Relaxed structures from a DFT study of Mg on Zr's site next to Ta on Zr's site in ZrO2 (P21/c)

They can include metastable forms, forms that only their symmetry keeps from distorting, and reference structures, such as a clean host or a free molecule. Many lattices were held, and may come from another functional. Learned potentials proposed many of the starting structures, and made any amorphous part.

A supercell with the defect (1 Mg, 96 O, 1 Ta and 46 Zr atoms, net moment 1 μB), relaxed in HSE06:
144
Lattice="-4.2917 -10.4497 -5.2508 4.2917 -10.4497 5.2508 -11.1685 5.2249 5.2802" pbc="T T T"
Zr -3.401 -10.244 -3.766
O -4.967 -9.12 -2.75
O -4.522 -11.809 -2.461
O -4.488 -6.579 -2.502
O -7.759 -9.548 -1.864
O -2.607 -14.775 -1.832
O -2.626 -9.551 -1.846
O -2.594 -4.24 -1.848
Zr -6.058 -10.668 -1.513
Zr -6.071 -5.476 -1.527
Zr -3.813 -13.294 -1.075
Zr -8.969 -8.068 -1.091
Zr -3.807 -8.065 -1.103
O -2.197 -17.407 -0.811
O -7.257 -12.159 -0.795
O -2.116 -12.159 -0.78
O -7.258 -6.952 -0.778
O -12.406 -6.93 -0.763
O -2.114 -6.919 -0.779
O -0.21 -19.615 -0.107
O -5.374 -14.424 -0.107
O -0.23 -14.396 -0.127
O -10.527 -9.181 -0.115
O -5.376 -9.189 -0.12
O -0.231 -9.172 -0.122
O -10.529 -3.956 -0.101
O -5.389 -3.962 -0.121
O -0.252 -3.941 -0.128
O -10.071 -6.5 0.144
O -4.924 -6.494 0.136
O -4.935 -11.727 0.15
O -3.042 -13.968 0.802
O -8.189 -8.754 0.787
O -3.045 -8.74 0.793
O -13.336 -3.533 0.809
O -8.196 -3.517 0.805
O -3.038 -3.507 0.763
Zr -1.318 -18.102 1.087
Zr -6.506 -12.849 1.12
Zr -1.339 -12.835 1.095
Zr -11.649 -7.614 1.12
Zr -6.491 -7.613 1.117
Zr -1.334 -7.63 1.102
Zr -11.659 -2.386 1.127
Zr -6.508 -2.386 1.125
Zr -1.272 -2.413 1.145
Zr -4.235 -15.468 1.541
Zr 0.908 -15.442 1.515
Zr -9.399 -10.231 1.546
Zr -4.259 -10.229 1.536
Zr 0.93 -10.241 1.528
Zr -9.402 -5.005 1.547
Zr -4.217 -4.999 1.536
Zr 0.948 -4.996 1.513
Zr -4.247 0.21 1.526
O -2.529 -16.591 1.838
O -2.543 -11.346 1.841
O -2.524 -0.895 1.768
O -7.694 -11.357 1.86
O -12.839 -6.13 1.868
O -7.693 -6.135 1.857
O -2.49 -6.119 1.853
O -7.702 -0.901 1.853
O -5.8 -14.329 2.518
O -0.666 -14.344 2.508
O -10.971 -9.112 2.528
O -5.812 -9.102 2.515
O -0.659 -9.101 2.529
O -10.961 -3.88 2.53
O -5.79 -3.88 2.506
O -0.633 -3.914 2.516
O -5.805 1.341 2.487
O -5.35 -17.018 2.767
O -10.509 -11.771 2.782
O -5.362 -11.788 2.777
O -0.225 -11.804 2.755
O -0.159 -6.66 2.829
O -10.509 -6.565 2.775
O -5.349 -6.564 2.763
O -10.527 -1.333 2.788
O -5.361 -1.334 2.757
O -8.61 -14.763 3.432
O -3.476 -14.786 3.428
O -8.622 -9.529 3.422
O -3.48 -9.545 3.422
O 1.613 -9.416 3.429
O -8.622 -4.312 3.425
O -3.455 -4.325 3.417
O -8.64 0.924 3.424
Zr -6.92 -15.894 3.748
Zr -12.076 -10.669 3.748
Zr -1.788 -10.672 3.717
Zr -12.084 -5.443 3.745
Zr -6.919 -5.448 3.745
Zr -6.949 -0.211 3.74
Zr -6.931 -10.675 3.759
Zr -1.759 -5.468 3.753
Zr -12.075 -0.211 3.762
Zr 0.399 -13.318 4.149
Ta 0.502 -8.098 4.143
Zr -9.848 -13.314 4.172
Zr -4.68 -13.287 4.168
Zr -9.821 -8.054 4.178
Zr -4.691 -8.06 4.173
Zr -9.826 -2.837 4.177
Zr -4.673 -2.839 4.166
Zr -9.869 2.462 4.159
O -2.964 -12.169 4.473
O -8.142 -12.141 4.505
O 2.143 -12.017 4.497
O -8.134 -6.909 4.506
O -2.971 -6.932 4.48
O -8.131 -1.701 4.483
O -1.022 -9.146 5.071
O -6.242 -3.956 5.134
O -6.235 -9.183 5.151
O -10.996 -11.707 5.391
O -5.793 -11.726 5.405
O -0.639 -11.712 5.377
O -10.952 -6.486 5.403
O -5.794 -6.494 5.388
O -0.613 -6.524 5.383
O -10.946 -1.26 5.428
O -5.787 -1.273 5.391
O -10.884 3.856 5.504
O -3.888 -8.75 6.043
O 1.199 -8.696 5.987
O -3.906 -3.517 6.042
O -9.064 -8.746 6.056
O -9.051 -3.529 6.057
O -9.045 1.685 6.056
Zr -7.374 -7.561 6.423
Zr -2.207 -7.599 6.37
Zr -7.336 -2.395 6.377
Zr -5.121 -10.207 6.803
Zr -5.134 -5.017 6.82
O -8.577 -11.351 7.134
O -3.382 -6.119 7.103
O -8.548 -0.911 7.123
O -8.608 -6.147 7.161
O -6.694 -9.097 7.782
O -6.639 -3.832 7.754
O -6.181 -6.554 8.002
Mg -7.772 -5.252 8.886
